DFT results

We ran B2GP-PLYP-D3(BJ)//ωB97X-D3(BJ) on the gas-phase dissociative ionization e⁻ + Si(nBu)F2 → SiF2⁺ + nBu + 2 e⁻ (remark: not checked against measurements) and found that its thermochemical threshold at 0 K is 12.30 eV.

When dissociative electron attachment to gas-phase AsF3 yielding AsF2⁻ + F is calculated with r2SCAN-D4//ωB97X-D3(BJ) (remark: not checked against measurements), the thermochemical threshold at 0 K is 3.94 eV.

We ran r2SCAN-D4//ωB97X-D3(BJ) on the gas-phase dissociative electron attachment e⁻ + Sn(iPr)(NMe2)3 → Sn(NMe2)3⁻ + iPr (remark: not checked against measurements) and found that its thermochemical threshold at 0 K is -0.25 eV.

We ran CCSD(T)//ωB97X-D3(BJ) on the dissociative (e,2e) ionization of gas-phase W(NH2)2 to NH2⁺ and neutral W(NH2) (remark: not checked against measurements; a ground state's spin is unsure) and found that its thermochemical threshold at 0 K is 15.01 eV.

When the gas-phase ion-pair formation e⁻ + RuCp(SiH3)(CO)2 → RuCp(SiH3)(CO)⁻ (rearranged) + CO⁺ + e⁻ is calculated with PBE0-D3(BJ)//ωB97X-D3(BJ) (remark: not checked against measurements), the thermochemical threshold at 0 K is 14.74 eV.

We ran ωB97M-V//ωB97X-D3(BJ) on the gas-phase dissociative ionization e⁻ + MnCl(CO)5 → MnCl(CO)4 + CO⁺ + 2 e⁻ (remark: not checked against measurements) and found that its thermochemical threshold at 0 K is 15.28 eV.

We ran ωB97M-V//ωB97X-D3(BJ) on the gas-phase ion-pair formation e⁻ + BH3(py) → BH2(py)⁺ + H⁻ + e⁻ (py: pyridine) (remark: not checked against measurements) and found that its thermochemical threshold at 0 K is 8.23 eV.

We ran ωB97M-V//ωB97X-D3(BJ) on the gas-phase dissociative electron attachment e⁻ + Rh(Me-amd)(cod) → Rh(cod)⁻ + Me-amd (Me-amd: N,N'-dimethylacetamidinato, cod: 1,5-cyclooctadiene) (remark: not checked against measurements; a ground state's spin is unsure) and found that its thermochemical threshold at 0 K is 3.79 eV.

When dissociative ionization of gas-phase TaO2H by electron impact to give TaO2⁺ + H + 2e⁻ is calculated with B2GP-PLYP-D3(BJ)//ωB97X-D3(BJ) (remark: not checked against measurements), the thermochemical threshold at 0 K is 11.49 eV.

We ran PBE0-D3(BJ)//ωB97X-D3(BJ) on the gas-phase dissociative ionization e⁻ + GeCl3(Me-amd) → GeCl3⁺ + Me-amd + 2 e⁻ (Me-amd: N,N'-dimethylacetamidinato) (remark: not checked against measurements) and found that its thermochemical threshold at 0 K is 11.75 eV.

When the gas-phase dissociative ionization e⁻ + SnMe(vinyl) → SnMe⁺ + C2H3 + 2 e⁻ is calculated with B2GP-PLYP-D3(BJ)//ωB97X-D3(BJ) (remark: not checked against measurements), the thermochemical threshold at 0 K is 9.54 eV.

We ran r2SCAN-D4//ωB97X-D3(BJ) on the gas-phase dissociative electron attachment e⁻ + SnH(NMe2) → SnH + NMe2⁻ (remark: not checked against measurements) and found that its thermochemical threshold at 0 K is 2.15 eV.

We ran PBE0-D3(BJ)//ωB97X-D3(BJ) on the gas-phase dissociative ionization e⁻ + FeF(CO)2 → Fe(CO)2⁺ + F + 2 e⁻ (remark: not checked against measurements; a ground state's spin is unsure) and found that its thermochemical threshold at 0 K is 11.42 eV.

We ran PBE0-D3(BJ)//ωB97X-D3(BJ) on the gas-phase dissociative electron attachment e⁻ + Zr(NH2)2(NMe2) → Zr(NH2)(NMe2)⁻ + NH2 (remark: not checked against measurements) and found that its thermochemical threshold at 0 K is 4.01 eV.

We ran PBE0-D3(BJ)//ωB97X-D3(BJ) on the gas-phase dissociative electron attachment e⁻ + EtC≡CEt → CH3CH2CCCH2⁻ + CH3 (parent molecule: 3-hexyne) (remark: not checked against measurements) and found that its thermochemical threshold at 0 K is 2.49 eV.

When the gas-phase ion-pair formation e⁻ + SbH2Et → SbH2⁻ + C2H5⁺ + e⁻ is calculated with ωB97M-V//ωB97X-D3(BJ) (remark: not checked against measurements), the thermochemical threshold at 0 K is 8.92 eV.

When the gas-phase dissociative ionization e⁻ + c-C4H2F4 → C4H2F3⁺ (SMILES F[C]1C=CC1(F)F) + F + 2 e⁻ (parent molecule: 3,3,4,4-tetrafluorocyclobutene) is calculated with PBE0-D3(BJ)//ωB97X-D3(BJ), the thermochemical threshold at 0 K is 12.67 eV.

We ran B2GP-PLYP-D3(BJ)//ωB97X-D3(BJ) on dissociative electron attachment to gas-phase RhF(CO)3 yielding Rh(CO)3⁻ + F (remark: not checked against measurements) and found that its thermochemical threshold at 0 K is 1.49 eV.

When the gas-phase dissociative ionization e⁻ + As(NMe2)3 → As(NMe2)2⁺ + NMe2 + 2 e⁻ is calculated with PBE0-D3(BJ)//ωB97X-D3(BJ) (remark: not checked against measurements), the thermochemical threshold at 0 K is 8.16 eV.

We ran ωB97M-V//ωB97X-D3(BJ) on the gas-phase dissociative electron attachment e⁻ + TeHEt → TeEt + H⁻ (remark: not checked against measurements) and found that its thermochemical threshold at 0 K is 1.92 eV.

When the gas-phase dissociative electron attachment e⁻ + Zr(OtBu)4 → Zr(OtBu)3 + OtBu⁻ is calculated with ωB97M-V//ωB97X-D3(BJ) (remark: not checked against measurements), the thermochemical threshold at 0 K is 3.27 eV.

When the gas-phase dissociative electron attachment e⁻ + Et2S → CH3CH2SCH2 + CH3⁻ (parent molecule: diethyl sulfide) is calculated with B2GP-PLYP-D3(BJ)//ωB97X-D3(BJ) (remark: not checked against measurements), the thermochemical threshold at 0 K is 3.40 eV.

When the gas-phase dissociative electron attachment e⁻ + SiHMe(OEt) → SiMe(OEt) + H⁻ is calculated with r2SCAN-D4//ωB97X-D3(BJ) (remark: not checked against measurements), the thermochemical threshold at 0 K is 1.81 eV.

We ran PBE0-D3(BJ)//ωB97X-D3(BJ) on the gas-phase dissociative ionization e⁻ + SiH3(OtBu) → SiH3⁺ + OtBu + 2 e⁻ (remark: not checked against measurements) and found that its thermochemical threshold at 0 K is 12.69 eV.